Calculations on copper thiophosphate [Pmn21] (gap: HSE06, wavelength: 589, thickness: 500) with r2SCAN with independent particles and HSE06's gap, at long wavelengths yield a long-wave refractive index by independent particles of 2.79 and a long-wave birefringence by independent particles of 0.064.
Calculations on O5 S1 Sn1 [Pnma] (gap: HSE06, wavelength: 589, thickness: 500) with r2SCAN with independent particles and HSE06's gap, at long wavelengths yield a long-wave refractive index by independent particles of 1.68 and a long-wave birefringence by independent particles of 0.039.